Relaxed structures from a DFT study of Be on C's site next to a vacancy of C in C (Fd-3m)

They can include metastable forms and reference structures, such as a clean host or a free molecule. Learned potentials proposed many of the starting structures, and made any amorphous part.

A periodic cell (BeC254, charge -2, net moment 2 μB), relaxed in HSE06:
255
Lattice="-7.0907 7.0907 7.0907 7.0907 -7.0907 7.0907 7.0907 7.0907 -7.0907" pbc="T T T"
C 6.206 6.206 -6.204
C 7.088 5.32 -5.318
C 6.202 4.432 -4.432
C 10.614 3.557 -3.558
C 7.089 3.547 -3.547
C 5.316 5.319 -3.547
C 9.748 2.672 -2.66
C 4.43 4.431 -2.661
C 7.97 4.439 -2.659
C 6.201 6.207 -2.659
C 4.431 7.977 -2.659
C 2.661 9.747 -2.659
C 1.773 3.545 -1.769
C 5.318 3.542 -1.776
C 8.854 3.555 -1.776
C 3.545 5.318 -1.773
C 7.086 5.32 -1.775
C 5.316 7.091 -1.772
C 3.545 8.862 -1.772
C 1.774 10.632 -1.775
C 10.609 1.846 -1.746
C 2.66 0.886 -0.884
C 6.206 0.885 -0.887
C 0.901 2.655 -0.87
C 4.431 2.656 -0.889
C 7.977 2.661 -0.888
C 2.659 4.431 -0.887
C 6.202 4.427 -0.892
C 4.43 6.203 -0.888
C 2.657 7.976 -0.888
C 6.202 7.977 -0.883
C 4.431 9.748 -0.883
C 0.009 0.003 0.009
C 3.546 0 0.001
C 1.782 1.775 0.011
C 5.319 1.771 0
C 8.865 1.773 -0.002
C 0.003 3.549 0.006
C 3.547 3.542 -0.002
C 7.091 3.543 -0.002
C 1.772 5.318 0
C 5.319 5.308 -0.01
C 3.545 7.091 0.001
C 7.089 7.087 -0.001
C 1.762 8.865 -0.01
C 5.314 8.86 0.007
C 3.541 10.635 -0.001
C 2.66 -0.885 0.888
C 0.893 0.887 0.893
C 4.433 0.885 0.888
C 7.979 0.887 0.885
C 11.525 0.89 0.88
C -0.886 2.66 0.886
C 2.665 2.657 0.892
C 6.205 2.658 0.886
C 9.751 2.661 0.886
C 0.887 4.433 0.89
C 4.432 4.425 0.879
C 7.978 4.429 0.885
C -0.889 6.211 0.892
C 2.658 6.204 0.884
C 6.2 6.189 0.872
C 0.879 7.978 0.879
C 4.43 7.975 0.892
C 2.643 9.746 0.872
C 0.883 11.524 0.885
C 3.541 -1.772 1.774
C 1.774 0.002 1.777
C 5.318 -0.003 1.774
C 8.864 -0.002 1.769
C 12.408 0.002 1.77
C 0.001 1.774 1.774
C 3.549 1.773 1.776
C 7.091 1.771 1.772
C 10.637 1.772 1.77
C -1.772 3.547 1.774
C 1.775 3.546 1.775
C 5.319 3.544 1.772
C 8.865 3.543 1.773
C 0 5.32 1.775
C 3.548 5.309 1.764
C 7.094 5.313 1.77
C -1.773 7.095 1.776
C 1.763 7.094 1.764
C 5.33 7.069 1.761
C -0.002 8.865 1.772
C 3.524 8.876 1.761
C 1.767 10.639 1.77
C 4.432 6.204 2.647
C 6.218 7.9 2.645
C 2.658 7.978 2.647
C 4.354 9.764 2.645
C 2.643 -2.644 2.663
C 0.881 -0.88 2.661
C 4.431 -0.889 2.661
C 7.975 -0.891 2.658
C 11.521 -0.886 2.657
C -0.888 0.888 2.659
C 2.661 0.887 2.662
C 6.204 0.885 2.659
C 9.75 0.885 2.657
C -2.657 2.658 2.659
C 0.887 2.66 2.661
C 4.433 2.659 2.66
C 7.977 2.658 2.658
C -0.886 4.432 2.661
C 2.661 4.432 2.658
C 6.205 4.432 2.658
C -2.659 6.207 2.662
C 0.886 6.206 2.658
C -0.887 7.979 2.66
C 0.886 9.751 2.658
C 10.633 -3.546 3.545
C 1.762 -1.763 3.544
C 5.314 -1.78 3.549
C 8.861 -1.774 3.548
C -0.004 0.004 3.545
C 3.546 0 3.547
C 7.089 -0.003 3.545
C 10.635 0 3.544
C -1.773 1.773 3.546
C 1.773 1.774 3.548
C 5.318 1.772 3.545
C 8.864 1.771 3.544
C -3.542 3.542 3.545
C 0 3.546 3.548
C 3.547 3.548 3.546
C 7.091 3.544 3.544
C -1.772 5.319 3.548
C 1.775 5.321 3.545
C 5.32 5.323 3.543
C -3.546 7.091 3.547
C 0.002 7.093 3.546
C 3.518 7.064 3.473
C 7.102 7.07 3.533
C -1.774 8.864 3.545
C 1.777 8.866 3.543
C 7.07 -3.565 3.571
Be 5.132 8.678 3.731
C 9.746 -4.433 4.432
C 4.43 -2.664 4.434
C 7.974 -2.661 4.432
C 2.657 -0.884 4.433
C 6.202 -0.889 4.432
C 9.749 -0.887 4.43
C 0.885 0.888 4.434
C 4.431 0.887 4.432
C 7.976 0.885 4.43
C -0.886 2.66 4.434
C 2.659 2.662 4.433
C 6.203 2.659 4.43
C -2.658 4.431 4.434
C 0.888 4.434 4.432
C 4.435 4.438 4.429
C 7.984 4.425 4.431
C -4.43 6.203 4.433
C -0.884 6.205 4.433
C 2.68 6.226 4.415
C 6.216 6.204 4.431
C -2.659 7.977 4.432
C 0.892 7.98 4.429
C -0.887 9.749 4.43
C 6.218 -4.417 4.509
C 7.102 -5.305 5.34
C 5.33 -3.534 5.34
C 3.546 -1.773 5.318
C 7.089 -1.772 5.322
C 1.772 0.001 5.319
C 5.316 0 5.318
C 8.863 0 5.317
C -0.001 1.773 5.321
C 3.545 1.774 5.318
C 7.087 1.773 5.314
C -1.772 3.545 5.321
C 1.773 3.549 5.32
C 5.317 3.548 5.316
C -3.545 5.318 5.319
C 0.003 5.319 5.32
C 3.555 5.334 5.309
C 7.1 5.309 5.315
C -1.772 7.091 5.318
C 1.788 7.101 5.309
C 5.39 7.064 5.345
C -3.546 8.862 5.318
C 0.002 8.863 5.316
C 6.216 -6.203 6.206
C 4.432 -4.419 6.206
C 2.658 -2.656 6.205
C 6.2 -2.644 6.22
C 0.885 -0.885 6.204
C 4.43 -0.884 6.206
C 7.975 -0.885 6.204
C 2.658 0.888 6.205
C 6.201 0.887 6.202
C 0.884 2.66 6.209
C 4.43 2.662 6.204
C 7.972 2.657 6.199
C -4.431 4.431 6.204
C -0.886 4.43 6.209
C 2.663 4.441 6.2
C 6.206 4.432 6.203
C -6.202 6.204 6.205
C -2.658 6.204 6.205
C 0.895 6.209 6.2
C 4.448 6.226 6.183
C 2.68 7.994 6.183
C 5.32 -5.316 7.086
C 3.548 -3.536 7.1
C 1.772 -1.772 7.091
C 5.319 -1.763 7.101
C 3.545 0.001 7.091
C 7.086 0.002 7.089
C 1.77 1.771 7.093
C 5.316 1.774 7.09
C -0.007 3.539 7.102
C 3.543 3.549 7.09
C 7.088 3.546 7.089
C -5.318 5.318 7.091
C -1.775 5.316 7.093
C 1.774 5.32 7.089
C 5.318 5.32 7.089
C 0.003 7.089 7.09
C 3.555 7.101 7.075
C 4.432 -2.652 7.984
C 2.659 -0.885 7.979
C 0.883 0.886 7.98
C 4.43 0.888 7.978
C -0.898 2.648 7.997
C 2.654 2.66 7.979
C 6.202 2.66 7.977
C -2.66 4.429 7.98
C 0.882 4.428 7.981
C 4.431 4.434 7.975
C -0.886 6.2 7.979
C 2.663 6.209 7.968
C 3.547 -1.771 8.868
C 1.773 -0.004 8.865
C -0.021 1.747 8.884
C 3.542 1.773 8.864
C -1.799 3.525 8.884
C 1.761 3.539 8.87
C 5.316 3.546 8.863
C -0.007 5.307 8.87
C 3.543 5.319 8.86
C 4.429 2.66 9.75
C 2.654 4.43 9.749
C 2.665 -2.664 9.752
C 0.901 -0.902 9.754
C 2.656 0.886 9.752
C 0.866 2.648 9.762
C -0.898 4.412 9.761
C 1.782 -1.783 10.634
C 1.765 1.769 10.64
C 0.881 0.885 11.524
C 1.771 0.001 12.408

A periodic cell (BeC254), relaxed in DD-r2SCAN (17.3% exact exchange):
255
Lattice="-7.0916 7.0916 7.0916 7.0916 -7.0916 7.0916 7.0916 7.0916 -7.0916" pbc="T T T"
C 6.206 6.207 -6.204
C 7.09 5.32 -5.318
C 6.202 4.433 -4.433
C 7.088 3.547 -3.547
C 10.623 3.551 -3.542
C 5.316 5.319 -3.547
C 6.204 2.659 -2.66
C 9.744 2.673 -2.662
C 4.43 4.432 -2.661
C 7.971 4.438 -2.66
C 6.202 6.207 -2.659
C 4.431 7.978 -2.659
C 2.66 9.748 -2.659
C 3.545 1.772 -1.773
C 7.092 1.773 -1.774
C 10.616 1.844 -1.753
C 1.772 3.544 -1.771
C 5.317 3.544 -1.775
C 8.853 3.556 -1.771
C 3.544 5.318 -1.774
C 7.087 5.321 -1.773
C 5.316 7.092 -1.773
C 3.545 8.863 -1.773
C 1.774 10.634 -1.773
C 2.66 0.885 -0.884
C 6.206 0.885 -0.886
C 0.896 2.661 -0.876
C 4.432 2.657 -0.888
C 7.976 2.661 -0.888
C 2.659 4.431 -0.887
C 6.203 4.43 -0.89
C 4.43 6.204 -0.888
C 2.657 7.977 -0.888
C 6.203 7.978 -0.885
C 4.431 9.75 -0.885
C 0.009 -0.002 0.011
C 3.546 -0.001 0.001
C 1.778 1.772 0.006
C 5.319 1.771 0
C 8.867 1.777 -0.003
C 0.001 3.548 0.004
C 3.546 3.542 -0.002
C 7.09 3.545 0
C 1.771 5.318 -0.002
C 5.317 5.313 -0.006
C 3.543 7.09 -0.001
C 7.089 7.09 0
C 1.766 8.864 -0.006
C 5.315 8.861 0.005
C 3.543 10.636 0
C 2.659 -0.886 0.888
C 0.891 0.887 0.893
C 4.433 0.885 0.888
C 7.981 0.886 0.883
C 11.526 0.889 0.883
C -0.886 2.661 0.888
C 2.662 2.658 0.889
C 6.205 2.658 0.886
C 9.751 2.661 0.887
C 0.886 4.433 0.889
C 4.432 4.426 0.881
C 7.978 4.43 0.886
C -0.889 6.209 0.889
C 2.656 6.203 0.884
C 6.206 6.195 0.876
C 0.879 7.979 0.881
C 4.428 7.975 0.887
C 2.648 9.753 0.876
C 0.883 11.525 0.886
C 3.543 -1.772 1.775
C 1.774 0.001 1.777
C 5.319 -0.002 1.774
C 8.865 -0.001 1.769
C 12.409 0.001 1.772
C 0 1.774 1.775
C 3.547 1.772 1.775
C 7.092 1.772 1.771
C 10.638 1.773 1.772
C -1.773 3.547 1.775
C 1.773 3.545 1.774
C 5.319 3.544 1.772
C 8.864 3.545 1.774
C -0.002 5.32 1.774
C 3.543 5.308 1.763
C 7.092 5.315 1.771
C -1.775 7.094 1.775
C 1.761 7.09 1.763
C 5.315 7.078 1.768
C -0.003 8.866 1.772
C 3.531 8.862 1.768
C 1.768 10.639 1.771
C 4.434 6.2 2.646
C 6.224 7.907 2.64
C 2.653 7.981 2.646
C 4.36 9.771 2.64
C 2.648 -2.649 2.658
C 0.883 -0.883 2.661
C 4.431 -0.888 2.661
C 7.975 -0.891 2.659
C 11.522 -0.886 2.658
C -0.888 0.888 2.66
C 2.66 0.887 2.662
C 6.205 0.885 2.659
C 9.75 0.885 2.658
C -2.659 2.659 2.66
C 0.886 2.66 2.661
C 4.432 2.659 2.66
C 7.978 2.658 2.659
C -0.887 4.433 2.661
C 2.66 4.432 2.658
C 6.205 4.431 2.658
C -2.66 6.207 2.662
C 0.885 6.207 2.658
C -0.888 7.979 2.66
C 0.884 9.752 2.658
C 10.634 -3.546 3.545
C 1.766 -1.767 3.547
C 5.315 -1.777 3.549
C 8.86 -1.777 3.546
C -0.003 0.002 3.547
C 3.545 0 3.548
C 7.09 -0.002 3.545
C 10.635 -0.001 3.545
C -1.774 1.773 3.547
C 1.772 1.774 3.548
C 5.318 1.773 3.546
C 8.864 1.771 3.545
C -3.544 3.544 3.547
C 0.001 3.548 3.547
C 3.546 3.547 3.546
C 7.092 3.544 3.545
C -1.773 5.319 3.548
C 1.775 5.322 3.542
C 5.321 5.319 3.543
C -3.547 7.092 3.548
C 0 7.093 3.546
C 3.525 7.072 3.475
C 7.096 7.078 3.549
C -1.774 8.865 3.546
C 1.772 8.868 3.543
Be 4.874 8.421 3.99
C 9.749 -4.434 4.433
C 4.428 -2.659 4.436
C 7.973 -2.663 4.437
C 2.657 -0.884 4.434
C 6.203 -0.888 4.433
C 9.748 -0.888 4.432
C 0.885 0.888 4.434
C 4.431 0.887 4.433
C 7.976 0.885 4.431
C -0.887 2.66 4.434
C 2.659 2.661 4.434
C 6.204 2.659 4.431
C -2.659 4.432 4.434
C 0.889 4.436 4.433
C 4.434 4.436 4.43
C 7.983 4.426 4.432
C -4.431 6.204 4.434
C -0.886 6.206 4.434
C 2.682 6.228 4.42
C 6.217 6.2 4.43
C -2.66 7.978 4.433
C 0.889 7.981 4.43
C 6.224 -4.412 4.504
C 7.096 -5.322 5.333
C 5.315 -3.54 5.333
C 3.543 -1.771 5.321
C 7.089 -1.772 5.321
C 1.771 0.002 5.32
C 5.316 0 5.319
C 8.862 -0.001 5.318
C -0.002 1.774 5.321
C 3.544 1.774 5.32
C 7.089 1.772 5.317
C -1.773 3.545 5.321
C 1.773 3.55 5.32
C 5.318 3.547 5.318
C -3.545 5.318 5.32
C 0.003 5.32 5.32
C 3.555 5.332 5.309
C 7.101 5.308 5.321
C -5.318 7.09 5.321
C -1.772 7.091 5.32
C 1.785 7.102 5.309
C 5.389 7.072 5.339
C 6.217 -6.202 6.211
C 4.434 -4.419 6.211
C 2.656 -2.656 6.208
C 6.206 -2.649 6.216
C 0.884 -0.886 6.205
C 4.43 -0.884 6.207
C 7.976 -0.886 6.205
C 2.656 0.888 6.208
C 6.202 0.887 6.204
C 0.884 2.66 6.21
C 4.43 2.661 6.205
C 7.974 2.658 6.202
C -4.432 4.431 6.205
C -0.886 4.431 6.21
C 2.663 4.441 6.201
C 6.206 4.432 6.204
C -6.203 6.203 6.208
C -2.659 6.203 6.208
C 0.894 6.21 6.201
C 4.444 6.229 6.182
C 2.682 7.991 6.182
C 5.321 -5.316 7.092
C 3.543 -3.535 7.103
C 1.771 -1.771 7.093
C 5.317 -1.767 7.098
C 3.544 0.002 7.093
C 7.087 0.001 7.09
C 1.768 1.774 7.096
C 5.316 1.774 7.091
C -0.005 3.541 7.101
C 3.544 3.55 7.09
C 7.09 3.545 7.091
C -5.318 5.318 7.093
C -1.773 5.315 7.096
C 1.774 5.321 7.09
C 5.322 5.322 7.088
C 0.003 7.091 7.09
C 3.555 7.102 7.079
C 4.432 -2.653 7.985
C 2.659 -0.886 7.979
C 0.882 0.882 7.982
C 4.43 0.888 7.979
C -0.898 2.649 7.992
C 2.654 2.66 7.98
C 6.202 2.66 7.978
C -2.665 4.429 7.982
C 0.883 4.43 7.981
C 4.43 4.436 7.975
C -0.886 6.201 7.98
C 2.663 6.21 7.97
C 3.546 -1.77 8.869
C 1.772 -0.002 8.867
C -0.024 1.76 8.888
C 3.543 1.774 8.865
C -1.787 3.522 8.888
C 1.763 3.541 8.869
C 5.316 3.548 8.863
C -0.005 5.31 8.869
C 3.544 5.32 8.861
C 0.896 -0.897 9.75
C 2.662 -2.662 9.752
C 2.657 0.886 9.753
C 0.872 2.649 9.762
C 4.43 2.66 9.75
C -0.898 4.419 9.762
C 2.654 4.431 9.75
C 1.778 -1.779 10.639
C 1.768 1.77 10.641
C -0.024 3.522 10.651
C 0.885 0.883 11.527

A periodic cell (BeC254, charge -1, net moment 1 μB), relaxed in DD-r2SCAN (17.3% exact exchange):
255
Lattice="-7.0916 7.0916 7.0916 7.0916 -7.0916 7.0916 7.0916 7.0916 -7.0916" pbc="T T T"
C 7.089 5.321 -5.32
C 6.203 4.434 -4.434
C 7.09 3.548 -3.547
C 10.619 3.559 -3.546
C 5.316 5.32 -3.548
C 9.743 2.676 -2.655
C 4.43 4.431 -2.662
C 7.969 4.441 -2.66
C 6.201 6.208 -2.66
C 4.432 7.978 -2.659
C 2.662 9.748 -2.659
C 7.093 1.773 -1.774
C 1.771 3.545 -1.772
C 5.318 3.542 -1.778
C 8.851 3.559 -1.772
C 3.544 5.318 -1.774
C 7.087 5.321 -1.775
C 1.772 7.091 -1.773
C 5.317 7.092 -1.773
C 3.547 8.863 -1.772
C 1.775 10.634 -1.773
C 10.588 1.86 -1.724
C 2.659 0.885 -0.886
C 9.764 0.904 -0.9
C 0.894 2.659 -0.879
C 4.431 2.656 -0.889
C 7.975 2.662 -0.887
C 2.659 4.431 -0.888
C 6.202 4.427 -0.893
C 0.885 6.206 -0.886
C 4.431 6.203 -0.888
C 2.659 7.977 -0.887
C 6.204 7.977 -0.884
C 0.005 0.001 0.005
C 3.546 0 0
C 1.777 1.773 0.005
C 5.319 1.771 -0.001
C 8.862 1.776 0.002
C 0 3.549 0.003
C 3.546 3.542 -0.003
C 7.09 3.543 -0.002
C 1.772 5.319 -0.001
C 5.32 5.307 -0.011
C 3.547 7.091 0.001
C 7.091 7.087 -0.002
C 1.768 8.865 -0.004
C 5.316 8.861 0.008
C 3.544 10.636 0.002
C 2.659 -0.885 0.887
C 13.297 -0.884 0.884
C 0.89 0.888 0.889
C 4.433 0.885 0.887
C 7.978 0.887 0.886
C 11.526 0.89 0.88
C 2.662 2.658 0.888
C 6.205 2.657 0.886
C 9.751 2.662 0.889
C 0.887 4.434 0.888
C 4.433 4.425 0.879
C 7.979 4.428 0.885
C -0.887 6.211 0.891
C 2.66 6.204 0.885
C 6.204 6.186 0.869
C 0.883 7.98 0.883
C 4.436 7.972 0.892
C 2.652 9.751 0.879
C 0.884 11.525 0.886
C 3.542 -1.771 1.775
C 1.773 0.002 1.775
C 5.319 -0.002 1.774
C 8.865 -0.001 1.77
C 12.409 0.002 1.77
C 0 1.775 1.773
C 3.547 1.773 1.774
C 7.091 1.771 1.773
C 10.639 1.773 1.771
C -1.772 3.548 1.775
C 1.773 3.546 1.774
C 5.319 3.543 1.771
C 8.866 3.543 1.774
C 0.001 5.321 1.775
C 3.547 5.309 1.764
C 7.096 5.31 1.768
C -1.773 7.095 1.776
C 1.768 7.093 1.767
C 5.336 7.062 1.756
C -0.001 8.867 1.773
C 3.537 8.867 1.773
C 1.77 10.641 1.772
C 4.44 6.2 2.644
C 6.217 7.895 2.648
C 6.194 -2.671 2.67
C 2.645 -2.645 2.663
C 0.881 -0.881 2.66
C 4.431 -0.887 2.661
C 7.976 -0.89 2.659
C 11.522 -0.886 2.657
C -0.888 0.889 2.659
C 2.66 0.888 2.661
C 6.205 0.885 2.66
C 9.751 0.885 2.658
C -2.657 2.658 2.66
C 0.886 2.661 2.66
C 4.433 2.659 2.659
C 7.979 2.657 2.659
C -0.885 4.434 2.661
C 2.662 4.432 2.657
C 6.208 4.429 2.657
C -2.659 6.208 2.663
C 0.889 6.208 2.659
C 7.996 6.185 2.66
C -0.886 7.98 2.66
C 2.666 7.984 2.653
C 0.887 9.752 2.659
C 4.364 9.779 2.662
C 1.763 -1.763 3.546
C 5.314 -1.775 3.55
C 8.86 -1.776 3.546
C -0.004 0.004 3.546
C 3.545 0.001 3.547
C 7.091 -0.002 3.546
C 10.636 -0.001 3.545
C -1.772 1.774 3.546
C 1.772 1.775 3.547
C 5.318 1.773 3.546
C 8.865 1.771 3.545
C -3.541 3.542 3.546
C 0.002 3.548 3.547
C 3.547 3.547 3.546
C 7.093 3.543 3.545
C -1.771 5.32 3.548
C 1.779 5.324 3.543
C 5.323 5.317 3.541
C -3.546 7.092 3.547
C 0.003 7.094 3.547
C 3.543 7.073 3.48
C 7.109 7.062 3.528
C -1.774 8.865 3.545
C 1.777 8.869 3.547
Be 5.079 8.536 3.783
C 4.427 -2.655 4.437
C 7.972 -2.662 4.434
C 2.656 -0.882 4.433
C 6.203 -0.887 4.433
C 9.749 -0.888 4.431
C 0.885 0.889 4.434
C 4.431 0.888 4.433
C 7.978 0.885 4.431
C -0.885 2.661 4.435
C 2.659 2.662 4.433
C 6.205 2.659 4.431
C -2.657 4.431 4.434
C 0.891 4.437 4.433
C 4.436 4.436 4.428
C 7.985 4.425 4.431
C -4.431 6.203 4.433
C -0.884 6.206 4.434
C 2.689 6.231 4.42
C 6.22 6.2 4.424
C -2.66 7.978 4.432
C 0.892 7.982 4.43
C -0.887 9.75 4.43
C 6.203 -4.404 4.501
C 7.091 -5.316 5.327
C 5.318 -3.533 5.337
C 3.543 -1.769 5.321
C 7.089 -1.771 5.322
C 1.771 0.002 5.319
C 5.317 0.001 5.319
C -0.001 1.774 5.322
C 3.545 1.775 5.319
C 7.09 1.773 5.317
C -1.772 3.545 5.322
C 1.774 3.55 5.321
C 5.318 3.547 5.317
C -3.545 5.318 5.32
C 0.004 5.32 5.321
C 3.556 5.332 5.309
C 7.101 5.308 5.317
C -1.772 7.091 5.32
C 1.787 7.103 5.31
C 5.385 7.072 5.321
C -3.547 8.863 5.318
C 6.211 -6.199 6.198
C 4.428 -4.416 6.212
C 2.656 -2.653 6.208
C 6.201 -2.645 6.219
C 0.885 -0.885 6.204
C 4.431 -0.882 6.208
C 2.658 0.889 6.206
C 6.203 0.888 6.205
C -2.659 2.657 6.209
C 0.884 2.66 6.21
C 4.431 2.662 6.205
C 7.976 2.658 6.203
C -4.431 4.431 6.205
C -0.886 4.43 6.211
C 2.663 4.441 6.201
C 6.207 4.432 6.203
C -6.204 6.204 6.205
C -2.658 6.204 6.207
C 0.895 6.21 6.201
C 4.445 6.231 6.176
C -0.885 7.977 6.205
C 5.318 -5.315 7.087
C 3.545 -3.532 7.105
C 1.772 -1.771 7.092
C 5.319 -1.763 7.101
C 3.545 0.002 7.093
C 7.089 0.002 7.091
C 1.77 1.771 7.094
C 5.317 1.775 7.092
C -0.006 3.54 7.103
C 3.544 3.55 7.09
C 7.09 3.546 7.091
C -5.318 5.319 7.092
C -1.774 5.316 7.096
C 1.774 5.321 7.09
C 5.321 5.324 7.085
C 0.003 7.091 7.091
C 3.554 7.103 7.077
C 6.205 -4.431 7.977
C 4.432 -2.651 7.986
C 2.66 -0.885 7.979
C 0.883 0.884 7.981
C 4.431 0.889 7.98
C -0.897 2.646 7.999
C 2.654 2.66 7.98
C 6.204 2.661 7.978
C -2.662 4.429 7.984
C 0.883 4.429 7.982
C 4.431 4.437 7.973
C -0.886 6.202 7.98
C 2.663 6.21 7.969
C 3.548 -1.77 8.869
C 1.775 -0.005 8.865
C -0.022 1.745 8.886
C 3.543 1.774 8.865
C -1.791 3.526 8.891
C 1.761 3.54 8.871
C 5.317 3.548 8.862
C -0.006 5.311 8.87
C 3.543 5.32 8.86
C 4.43 2.661 9.75
C 2.653 4.43 9.75
C 2.666 -2.665 9.753
C 2.656 0.886 9.752
C 0.866 2.646 9.761
C 1.784 -1.785 10.635
C 1.765 1.769 10.64
C 3.542 3.545 10.636
C -0.027 3.526 10.655
C 0.881 0.88 11.52
C 2.655 2.657 11.523
C 1.771 0 12.409
